Computed values

amorphous InGaZnO4, O atom (bonded to 2 Ga and 2 Zn; to 2 Ga and 1 Zn without the defect; 3.63 Å from the defect) at interstitial H (charge -1; as a hydroxyl; nearest metals Zn at 2.3 Å, In at 2.4 Å, Zn at 2.4 Å, Zn at 2.5 Å and Zn at 2.8 Å)
functional: r2SCAN
remark: such values missed their lab check; a learned potential made the glass; it may ionize in a larger cell; metals trap two of the electrons, and in HSE06 such forms are almost never as stable as charge +1; includes a lasting rearrangement of the glass
¹⁷O C_Q: 5.05 MHz
η (EFG): 0.10

amorphous oxide with a metal composition of In:Ga:Zn = 1:1:4, O atom (bonded to 1 Ga and 3 Zn; 2.81 Å from the defect) at interstitial H (charge -1; as H on metal; nearest metals Ga at 1.5 Å, Ga at 2.3 Å, Zn at 2.5 Å, Zn at 3.0 Å and Ga at 3.1 Å)
functional: LAK on r2SCAN geometries
remark: such values missed their lab check; a learned potential made the glass; usually not the lowest form at this charge
¹⁷O C_Q: -2.15 MHz

amorphous oxide with a metal composition of In:Ga:Zn = 3:1:1, O atom (bonded to 4 In; 2.81 Å from the defect) at interstitial H (charge -1; as H on metal; nearest metals In at 1.8 Å, In at 2.2 Å, Ga at 2.9 Å, In at 3.0 Å and Zn at 3.7 Å)
functional: r2SCAN
remark: such values missed their lab check; a learned potential made the glass; usually not the lowest form at this charge; includes a lasting rearrangement of the glass
¹⁷O C_Q: 3.98 MHz
η (EFG): 0.66

amorphous In-Ga-Zn oxide (In:Ga:Zn = 2:1:1), O atom (bonded to 3 In and 1 Zn; 3.10 Å from the defect) at an O vacancy holding two H (charge 0; as two H on metals; the missing O was bonded to 2 In and 2 Zn; nearest metals Zn at 2.0 Å, In at 2.1 Å, In at 2.2 Å, Zn at 2.5 Å and Zn at 3.4 Å)
functional: r2SCAN
remark: such values missed their lab check; a learned potential made the glass
¹⁷O C_Q: 1.34 MHz
η (EFG): 0.28